Calculated properties

- Ti2Ni2GaBi (I-42d): r2SCAN effective mass of electrons in the (001) plane 0.78 m_0, electron m* (∥ c) 1.5 m_0
- YPuO4 (P4/mmm): r2SCAN effective mass of electrons in the (001) plane 1.6 m_0, electron m* (∥ c) 2.5 m_0
- trigonal CsHgRuCl$_{6}$ (P312, #149): r²SCAN+rVV10 effective mass of electrons in the (001) plane 3.7 m_0
- MgTa2S4 (Imm2): r2SCAN electron mass parallel to the b-axis 0.36 m_0, electron m* (∥ c) 0.57 m_0, a-axis electron effective mass 0.62 m_0
- rhombohedral Rb$_{2}$CeTe$_{3}$O$_{12}$ (R$\bar{3}$m, #166): r2SCAN effective mass of electrons in the (001) plane 1.6 m_0, electron m* (∥ c) 1.8 m_0
- monoclinic C$_{13}$H$_{9}$NOS (P2$_{1}$, #4): r²SCAN+rVV10 electron mass parallel to the b-axis 8.6 m_0, a-axis electron effective mass 12 m_0
- monoclinic manganese(III) arsenate (P2$_{1}$/c, #14): r²SCAN+U effective mass m$_{n}$* for electrons 19° away from the c axis 0.71 m_0, electron mass parallel to the b-axis 1.0 m_0, effective mass of electrons at an angle of 19° to the normal of the (100) plane 7.8 m_0
- tetragonal Cs$_{2}$ZnGeTe$_{4}$ (I$\bar{4}$2m, #121): r²SCAN+rVV10 effective mass of electrons in the (001) plane 0.39 m_0, electron m* (∥ c) 0.60 m_0
- Cs3RhBr6 (C2/m): r²SCAN+rVV10 effective mass of electrons at an angle of 12° to the normal of the (100) plane 0.89 m_0, electron mass parallel to the b-axis 1.8 m_0, effective mass m$_{n}$* for electrons 12° away from the c axis 2.0 m_0
- rhombohedral Na$_{3}$Li$_{3}$MnBr$_{8}$ (R$\bar{3}$m, #166): r²SCAN+U+rVV10 effective mass of electrons in the (001) plane 11 m_0, electron m* (∥ c) 15 m_0
- triclinic TlMnSn$_{2}$Cl$_{8}$ (P$\bar{1}$, #2): r²SCAN+U+rVV10 effective electron mass at 3° to the [1$\bar{1}$1] direction 0.78 m_0, conduction-band effective mass at 26° to the b direction 1.9 m_0, effective electron mass at 14° to the [10$\bar{1}$] direction 38 m_0
- trigonal BaCaGa$_{4}$O$_{8}$ (P$\bar{3}$1m, #162): r2SCAN effective mass of electrons in the (001) plane 0.35 m_0, electron m* (∥ c) 0.40 m_0